Calculated properties

Ca2Rh4InSb3 (#21), Pb-for-Sb substitution (PbSb) (4-fold site), 1 in 9 / r²SCAN / average DOS within approximately ±0.4 eV of the Fermi level 0.574 states/eV per atom
Pd2Si (#225), Ga-for-Si substitution (GaSi), 1 in 8 / GGA-PBEsol / average DOS within approximately ±0.4 eV of the Fermi level 0.442 states/eV per atom
IrCo2Ni2Al5 (#99), neutral Co antisite on the Ir site (CoIr), 40-atom cell / r²SCAN / average DOS within approximately ±0.4 eV of the Fermi level 0.342 states/eV per atom / spin polarization near the Fermi level 20.12 % / net spin magnetic moment per cell 6.123 μ_B / maximum local spin moment 0.825 μ_B
Mn3N2 (#123), Lu-for-Mn substitution (LuMn) (14-fold site), 1 in 24 / r²SCAN / average DOS within approximately ±0.4 eV of the Fermi level 0.313 states/eV per atom / spin polarization near the Fermi level -4.29 % / net spin magnetic moment per cell 4.04 μ_B / maximum local spin moment 3.570 μ_B
In2BiSe2S2 (#74) / r²SCAN / average DOS within approximately ±0.4 eV of the Fermi level 0.245 states/eV per atom
Mg3Zn8Al (#160), Ca-for-Mg substitution (CaMg) (next to 1 Al, 3 Mg and 12 Zn), 8.33% Ca / r²SCAN (remark: doubtful) / average DOS within approximately ±0.4 eV of the Fermi level 0.267 states/eV per atom
IrNiCu2Al4 (#35), neutral vacant Ir site (VIr), 32-atom cell / AM05 / average DOS within approximately ±0.4 eV of the Fermi level 0.310 states/eV per atom
Zr3PdCu2Al3 (#157), neutral Cu antisite on the Al site (CuAl), 27-atom cell / GGA-PBEsol / average DOS within approximately ±0.4 eV of the Fermi level 0.677 states/eV per atom
V4InAlC2 (#187) / r²SCAN / average DOS within approximately ±0.4 eV of the Fermi level 0.603 states/eV per atom
UVC2 (#62) / HSEsol / average DOS within approximately ±0.4 eV of the Fermi level 0.535 states/eV per atom
1T-VS2, Sb-for-vanadium substitution (Sb_V), 1 in 9 / HSE06+D3(BJ) / average DOS within approximately ±0.4 eV of the Fermi level 0.108 states/eV per atom / spin polarization near the Fermi level 84.47 % / net spin magnetic moment per cell 9 μ_B / maximum local spin moment 1.416 μ_B
RuPtNi2Al2 (#99) / v2-sregTM / average DOS within approximately ±0.4 eV of the Fermi level 0.861 states/eV per atom
YRhAu2 (#123), neutral vacant Rh site (VRh), 32-atom cell / LDA / average DOS within approximately ±0.4 eV of the Fermi level 0.337 states/eV per atom
Mg2AgPd3Zn2 (Fmmm) / LDA (VWN) / average DOS within approximately ±0.4 eV of the Fermi level 0.328 states/eV per atom
CaIr2Sn2 (#129) / optB86b-vdW / average DOS within approximately ±0.4 eV of the Fermi level 0.477 states/eV per atom
VWPt6 (#187) / HSE06 / average DOS within approximately ±0.4 eV of the Fermi level 0.442 states/eV per atom
Ta3Nb4N7 (#139), B-for-N substitution (BN) (site 4 of 4), 14.3% B / r²SCAN+SOC / average DOS within approximately ±0.4 eV of the Fermi level 0.379 states/eV per atom
BaSr2Zn (#99), neutral Ba antisite on the Sr site (BaSr) (12-fold site), 32-atom cell / r²SCAN / average DOS within approximately ±0.4 eV of the Fermi level 1.013 states/eV per atom
Rb2CoS2 (#72), P-for-S substitution (PS), 5% P / GGA-PBEsol (remark: not the ground state) / average DOS within approximately ±0.4 eV of the Fermi level 0.599 states/eV per atom / spin polarization near the Fermi level -60.26 % / net spin magnetic moment per cell 26.93 μ_B / maximum local spin moment 2.164 μ_B
Mg3RhPd2Ga3 (P-62m), neutral Rh-on-Mg antisite, 27-atom cell / r²SCAN (remark: doubtful: the cells may differ in a second way, such as a distortion that only some of them made, so their differences needn't come from the stated change) / average DOS within approximately ±0.4 eV of the Fermi level 0.326 states/eV per atom
AuAg2SiSe4 (I-42m) / BLYP / average DOS within approximately ±0.4 eV of the Fermi level 0.482 states/eV per atom
Ti4WRu3 (P4/mmm), Mn substituting for Ti (8-fold site), 1 in 16 / r²SCAN / average DOS within approximately ±0.4 eV of the Fermi level 0.601 states/eV per atom / spin polarization near the Fermi level 11.56 % / net spin magnetic moment per cell 4.023 μ_B / maximum local spin moment 3.873 μ_B
Pd3PtS8 (#12) / GGA-PBEsol / average DOS within approximately ±0.4 eV of the Fermi level 0.540 states/eV per atom
TaPt (Pmma), neutral Pt vacancy (site 1 of 2), 24-atom cell / r²SCAN / average DOS within approximately ±0.4 eV of the Fermi level 0.548 states/eV per atom
La3Sc2Ge3 (#193), Lu-for-Sc substitution (LuSc), 1 in 8 / HSE06 / average DOS within approximately ±0.4 eV of the Fermi level 0.780 states/eV per atom
TiNb2Cu (#99) / HSE06 / average DOS within approximately ±0.4 eV of the Fermi level 0.738 states/eV per atom
Ni2PtAgCu4 (Pmm2) / GGA-PBEsol / average DOS within approximately ±0.4 eV of the Fermi level 0.829 states/eV per atom / G_VRH 65.41 GPa / E_Hill 175.8 GPa / largest normal-mode wavenumber at the simulation cell's Brillouin-zone center 263.8 cm^-1 / ΔH_mix relative to Ni3AgCu4 (Pmm2) and Pt3AgCu4 (Pmm2) -19.12 meV per atom / Voigt-Reuss-Hill Poisson ratio ν_VRH 0.344
Sn4S4Se3Te (#6) / rVV10 / average DOS within approximately ±0.4 eV of the Fermi level 0.188 states/eV per atom
Ca5InSi2 (#69), neutral Si interstitial (Si_i), 32-atom cell / HSE06 / average DOS within approximately ±0.4 eV of the Fermi level 0.412 states/eV per atom
Ni2AgCuAl6 (#156), neutral Al antisite on the Ni site (AlNi) (site 1 of 2), 40-atom cell / GGA-PBEsol / average DOS within approximately ±0.4 eV of the Fermi level 0.253 states/eV per atom
Zr3Pd2Zn7 (#12), W-for-Zr substitution (WZr) (15-fold site), 1 in 9 / HSE06 / average DOS within approximately ±0.4 eV of the Fermi level 0.582 states/eV per atom
TiCuAl (#38), Li-for-Cu substitution (LiCu) (site 2 of 3), 1 in 12 / GGA-PBEsol / average DOS within approximately ±0.4 eV of the Fermi level 0.829 states/eV per atom / spin polarization near the Fermi level -3.53 % / net spin magnetic moment per cell 11.34 μ_B / maximum local spin moment 0.898 μ_B